DFT results

Crystal, Symmetry, Theory, Remark, Result
LaMg4Zn2, "Cmmm, No. 65", DFT (r2SCAN), "metallic, and in good metals electrons carry most of the heat", bulk over shear modulus 2.67; longitudinal sound speed 4.35 km/s; transverse sound speed 2.18 km/s; mean sound speed 2.44 km/s; Debye temperature 257 K; minimum lattice thermal conductivity 0.60 W/(m K)
Cu2Si, "Cm, No. 8", DFT (r2SCAN), -, unscreened plasma energy of free electrons 5.85 eV; least unscreened plasma energy over polarisations 5.68 eV; lowest plasmon 17.79 eV; plasmonic quality −ε1/ε2 at 633 nm 0.33; sunlight absorbed by an opaque piece 30 %; daylight through a 10 nm film 16 %
La2Rh3Cu7, "P2/m, No. 10", DFT (r2SCAN), -, states at the Fermi level 0.39 per eV per atom
MgSiF6, P-31c, DFT (r2SCAN), -, "electrons per atom (filled shells, Si 3p) 0.6; band centre from the valence band top (filled shells, Si 3p) -4.25 eV; electrons per atom (filled shells, F 2p) 5.7; band centre from the valence band top (filled shells, F 2p) -1.94 eV"
Na4Y3BiTe8, "R-3m, No. 166", r2SCAN+rVV10, -, volume 31 Å³ per atom
Zn2MoO4(TeO3), "P2_1, No. 4", hybrid DFT (HSE06), -, calculated least direct gap 4.80 eV; calculated band gap with spin-orbit coupling 4.80 eV; calculated least direct gap with spin-orbit coupling 4.80 eV
Ca3Pd4Bi8, Pbam, r2SCAN+rVV10, -, elastic constant (C44) 30.3 GPa; elastic constant (C55) 24.9 GPa; elastic constant (C66) 17.0 GPa
ScFeCo2C, "P4/mmm, No. 123", DFT (r2SCAN), -, "electrons per atom (filled shells, Sc 3d) 1.9; band centre from the Fermi level (filled shells, Sc 3d) -2.25 eV; electrons per atom (filled shells, Fe 3d) 6.8; band centre from the Fermi level (filled shells, Fe 3d) -2.14 eV; electrons per atom (filled shells, Co 3d) 7.8; band centre from the Fermi level (filled shells, Co 3d) -2.08 eV"